DFT results

r2SCAN meta-GGA predicts that a 2D slab of Pb₃CSe [P3m1] (2-layer) has a DOS near E_F (about ±0.2 eV) of 0.397 states/eV per atom.